DFT results

We ran r2SCAN on Au4GaIn3 in #13 and found that its Au 5d contribution to N(EF) in states per eV per Au atom is 0.069, its In 5s contribution to N(EF) in states per eV per In atom is 0.12, its In 5p contribution to N(EF) in states per eV per In atom is 0.34, its Ga 4s contribution to N(EF) in states per eV per Ga atom is 0.12 and its Ga 4p contribution to N(EF) in states per eV per Ga atom is 0.32.